DFT results

PET-OMat-S (machine-learned potential) run on NbIrAgAl (space group P4_2/mmc) finished: bulk modulus = 177 GPa
r²SCAN run on CsRbSrH4 (space group Cmcm) finished: bulk modulus = 16 GPa
optPBE-vdW run on Ru2NiAl (space group Fm-3m) finished: bulk modulus = 217 GPa
PBEsol run on NaLiMnS2 (space group Cm) finished: bulk modulus = 40 GPa
PET-MAD-S 1.6 (machine-learned potential) run on Sr4Ag3Ga (space group Pmm2) finished: bulk modulus = 32 GPa
PBEsol run on MnSTe (space group F-43m) finished: bulk modulus = 72 GPa
PET-OMat-S (machine-learned potential) run on Sr3Al2In4 (space group C2/m) finished: bulk modulus = 36 GPa
r²SCAN run on RbTl3I4 (space group Cmmm) finished: bulk modulus = 15 GPa
MACE-MPA-0 (machine-learned potential) run on Hf2V3Co (space group R-3m) finished: bulk modulus = 154 GPa
r²SCAN run on ZrRuCoGa (space group F-43m) finished: bulk modulus = 197 GPa
HSE06 run on NiAs-type PtSb (space group P63/mmc) finished: bulk modulus = 141 GPa
PET-MAD-S 1.6 (machine-learned potential) run on Hf3Pd2In3 (space group P-62m) finished: bulk modulus = 114 GPa
PET-OMAD-S+D3(BJ) (machine-learned potential) run on Ga6Se5S (space group P3m1) finished: bulk modulus = 39 GPa
PBEsol run on RhMgIn3 (space group Pm-3m) finished: bulk modulus = 59 GPa
MACE-MPA-0 (machine-learned potential) run on ZrNb3CrN5 (space group R3m) finished: bulk modulus = 280 GPa
PET-OMat-S (machine-learned potential) run on Ag2HgSnSe2Te2 (space group C2) finished: bulk modulus = 37 GPa
PBEsol run on FrAuCu2S2 (space group C2/m) finished: bulk modulus = 17 GPa
r²SCAN run on Ca2ScAg4Ge3 (space group P-4m2) finished: bulk modulus = 71 GPa
PET-MAD-S 1.6 (machine-learned potential) run on Sc2TlInSe4 (space group P2/m) finished: bulk modulus = 44 GPa
r²SCAN run on CdCr2GeO6 (space group R3), on the lattice of CdCr2SnO6 finished: bulk modulus = 157 GPa
PET-OMAD-S (machine-learned potential) run on AgBC4N4 (space group P-43m) finished: bulk modulus = 42 GPa
GFN1-xTB (tight binding) run on Nb8Pb (space group I4/mmm) finished: bulk modulus = 88 GPa
rigid-ion Morse (force field) run on Ba3CaSn2O8 (space group P-3m1) finished: bulk modulus = 62 GPa
PBEsol run on WCoNiCu (space group Pmmm) finished: bulk modulus = 256 GPa
MACE-MPA-0 (machine-learned potential) run on VFeRhPt (space group Pmmm) finished: bulk modulus = 225 GPa
vdW-DF-cx run on Y2CI2 (space group P-3m1) finished: bulk modulus = 40 GPa
PBEsol run on ScSbTe (space group P4/nmm) finished: bulk modulus = 72 GPa
PET-OMat-S+D3(BJ) (machine-learned potential) run on Hg5ZnSTe5 (space group P3m1) finished: bulk modulus = 42 GPa
PET-OMat-S (machine-learned potential) run on KFeHf2O6 (space group Amm2) (remark: not the ground state) finished: bulk modulus = 133 GPa
r²SCAN run on MgCoNi3O8 (space group R-3m) finished: bulk modulus = 118 GPa
r²SCAN run on CsGaBr6 (space group P1) finished: bulk modulus = 5 GPa
vdW-DF2 run on MgAs2O6 (space group P-31m) finished: bulk modulus = 124 GPa